{"compound": "SnW2MoS8", "space_group": "Pmm2", "method": "r2SCAN+D3(BJ)-ATM", "density of states within about 0.4 eV of the Fermi level [states/eV per atom]": 0.188}
{"compound": "ordered Cu2ZnSi0.5Ge0.5Se3Te", "space_group": "#6", "method": "r²SCAN", "formation energy [eV/atom]": -0.39}
{"compound": "ZnPo", "space_group": "F-43m", "system": "neutral F interstitial, 32-atom cell, Zn-rich", "method": "r²SCAN", "formation energy [eV]": -2.17}
{"compound": "ZrNbGe2Sb2", "space_group": "#99", "system": "point defect C_i^0, 24-atom cell, from the pure elements", "method": "rev-vdW-DF2", "formation energy [eV]": 2.19}
{"compound": "In2Al2N3Sb", "space_group": "#6", "system": "point defect C_N (site 3 of 6), 1 in 12", "method": "GGA-PBEsol", "density of states within about 0.4 eV of the Fermi level [states/eV per atom]": 0.101}
{"compound": "SnTe2", "space_group": "#186", "method": "HSE06+D3(BJ)", "density of states within about 0.4 eV of the Fermi level [states/eV per atom]": 0.297}
{"compound": "Sn2PtSe6", "space_group": "P-31m", "method": "HSEsol", "calculated smallest direct gap [eV]": 1.663}
{"compound": "HfAu5", "space_group": "C2/m", "system": "neutral Au vacancy (site 3 of 3), 36-atom cell", "method": "r²SCAN", "mean outward shift of the defect site's first shell of neighbours [Å]": -0.081, "largest shift of a host atom [Å]": 0.325}